Computed values

r²SCAN+rVV10 predicts that C$_{5}$H$_{6}$O$_{6}$U (P2$_{1}$/c, #14) has a mean Bader basin volume (U) of 14.8 Å³, a mean Bader basin volume (H) of 5.9 Å³, a mean Bader basin volume (C) of 7.1 Å³ and a mean Bader basin volume (O) of 16.7 Å³.

r2SCAN gives Ca$_{12}$PtZn$_{6}$ (Im$\bar{3}$, #204) a volume of 28.8 Å³ per atom.

r²SCAN+U predicts that LaCr$_{3}$Ti$_{4}$O$_{12}$ (Im$\bar{3}$, #204) has an interband ε2 (0.5 eV) of 4.4, an interband ε2 (0.75 eV) of 4.4, an interband ε2 (1 eV) of 1.2, an interband ε2 (1.25 eV) of 0.60, an interband ε2 (1.5 eV) of 0.92 and an interband ε2 (2 eV) of 2.1.

r²SCAN+rVV10 predicts that LiTl$_{3}$Ce$_{2}$Se$_{6}$ (C2/m, #12) has a nearest neighbours (Ce–Se) of 2.84 Å, a nearest neighbours (Li–Se) of 2.88 Å and a nearest neighbours (Tl–Se) of 3.25 Å.

r2SCAN predicts that CmBN2 (R-3c) has a distance to the next valence band of its spin of 0.00 eV.

r²SCAN+rVV10 gives Zn$_{2}$BeCl$_{6}$ (C2/c, #15) a quadrupole coupling size (Be) of 0.030 MHz and a highest NQR line (Be) of 0.017 MHz.

r2SCAN predicts that LaIr2GaP (P4/nmm) has a states at the Fermi level of 0.57 per eV per atom.

r2SCAN gives Hf4CuAg (P4/mmm) a shear modulus of 57.3 GPa, a Young's modulus of 149 GPa, a Poisson ratio of 0.30, a density of 12.6 g/cm³, a hydrostatic bulk modulus of 122 GPa and a universal anisotropy index of 0.46.

r2SCAN predicts that delta-Ti$_{3}$Hg has a states at the Fermi level of 0.60 per eV per atom.

r2SCAN gives RbKH$_{2}$Cl$_{4}$ (I422, #97) a volume of 25.0 Å³ per atom.

r²SCAN+rVV10 predicts that C28H16N4O2S2 (P-1) has an electrons per atom (filled shells, N 2p) of 3.5, a band centre from the valence band top (filled shells, N 2p) of -4.14 eV, an electrons per atom (filled shells, S 3p) of 3.7 and a band centre from the valence band top (filled shells, S 3p) of -4.01 eV.

r²SCAN+rVV10 shifted to the HSE06 gap gives CsAuPSe$_{2}$S (C2/m, #12) a refractive index at long wavelengths of 2.35, an electronic permittivity of 5.51, a refractive index at 589 nm of 2.53, a birefringence at long wavelengths of 0.164, a birefringence at 589 nm of 0.263 and an onset of direct absorption at 1 per μm of 2.39 eV.

r2SCAN predicts that MnNp3N6 (Cmc21) has a net moment of 1.00 μB per atom.

r2SCAN predicts that Ti$_{3}$CoZn$_{2}$ (P4/mmm, #123) has an electrons per atom (filled shells, Ti 3d) of 3.1, a band centre from the Fermi level (filled shells, Ti 3d) of -1.60 eV, an electrons per atom (filled shells, Co 3d) of 7.8, a band centre from the Fermi level (filled shells, Co 3d) of -2.41 eV, an electrons per atom (filled shells, Zn 3d) of 9.9 and a band centre from the Fermi level (filled shells, Zn 3d) of -7.27 eV.

r2SCAN predicts that Ag$_{2}$Au$_{8}$Al$_{3}$ (Cmmm, #65) has a states at Fermi level with spin-orbit coupling of 0.30 per eV per atom.

r2SCAN predicts that Y$_{2}$Zr$_{2}$GaSb (I4mm, #107) has a states at the Fermi level of 0.85 per eV per atom.

r²SCAN+rVV10 gives TlHoS$_{2}$ (R$\bar{3}$m, #166) a bulk over shear modulus of 1.74, a longitudinal sound speed of 3.67 km/s, a transverse sound speed of 2.10 km/s, a mean sound speed of 2.33 km/s, a Debye temperature of 236 K and a minimum lattice thermal conductivity of 0.51 W/(m K).

r2SCAN predicts that Cr$_{2}$TiSe$_{4}$ (C2/m, #12) has a plasma frequency of 0.66 eV, a rms Fermi velocity of 1.82 ×10⁵ m/s, a resistivity times mean free path of 225 ×10⁻¹⁶ Ω m², a lowest plasma frequency of 0.51 eV, a highest plasma frequency of 0.74 eV and a resistivity times mean free path along best axis of 178 ×10⁻¹⁶ Ω m².

r2SCAN gives AgPd$_{3}$O$_{6}$ (Cmmm, #65) a volume of 11.4 Å³ per atom.

r2SCAN gives Co$_{2}$Sn$_{3}$ (R$\bar{3}$c, #167) a mean Bader basin volume (Co) of 14.6 Å³ and a mean Bader basin volume (Sn) of 22.6 Å³.

r2SCAN gives Ag$_{2}$As$_{2}$O$_{7}$ (C2/c, #15) an energy above hull of 48 meV/atom, a cohesive energy of 3.71 eV/atom and a density of 4.98 g/cm³.

r2SCAN predicts that Zn$_{8}$Ga$_{2}$Al (C2/m, #12) has a mean Bader basin volume (Zn) of 15.4 Å³, a mean Bader basin volume (Ga) of 17.8 Å³ and a mean Bader basin volume (Al) of 11.8 Å³.

r²SCAN+U gives PbNiUO$_{6}$ (P312, #149) a distance to the next valence band of its spin of 0.02 eV.

r²SCAN+rVV10 gives NaTi$_{3}$Bi$_{5}$ (P6/mmm, #191) an interband ε2 (3 eV) of 11 and an interband ε2 (5 eV) of 7.9.

r2SCAN gives Hf$_{4}$GaSi$_{3}$ (Pmm2, #25) a plasma frequency of 3.22 eV, a rms Fermi velocity of 4.23 ×10⁵ m/s, a resistivity times mean free path of 21.9 ×10⁻¹⁶ Ω m², a lowest plasma frequency of 2.93 eV, a highest plasma frequency of 3.60 eV and a resistivity times mean free path along best axis of 18.8 ×10⁻¹⁶ Ω m².

r2SCAN predicts that Bi$_{2}$AmO$_{4}$I (P4/mmm, #123) has a net moment of 0.00 μB per atom.

r2SCAN gives iridium-193 Mössbauer spectra of Sc$_{2}$ZrIr (Pnma, #62) an isomer shift against Ir metal (Ir) of 2.96 mm/s.

r2SCAN gives IrPd$_{2}$Al$_{3}$ (P4/mmm, #123) a mean Bader charge (Ir) of -2.54 e, a mean Bader charge (Pd) of -1.73 e and a mean Bader charge (Al) of 2.00 e.

r2SCAN predicts that Co5IrGa6 (Cmmm) has a net moment of 0.02 μB per atom.

r2SCAN gives InTi$_{3}$S$_{6}$ (R$\bar{3}$, #148) an absorption of a small sphere in water (400 to 700 nm) of 16 μm²/μm³ and an absorption of a small sphere in water (700 to 1350 nm) of 5.4 μm²/μm³.

r2SCAN gives Ti$_{2}$Ni$_{2}$In (P4$_{2}$/mnm, #136) a resistivity times mean free path along worst axis of 27.3 ×10⁻¹⁶ Ω m².

r²SCAN shifted to the HSE06 gap gives SrCa2F6 (I4/mmm) an onset of direct absorption at 1 per μm of 9.35 eV, a theoretical onset above band gap of 0.19 eV, an onset of direct absorption at 10 per μm of 9.81 eV, a direct absorption at 589 nm of 0.00 per μm and an efficiency of an ideal solar cell 0.5 μm thick by direct absorption of 0.0 %.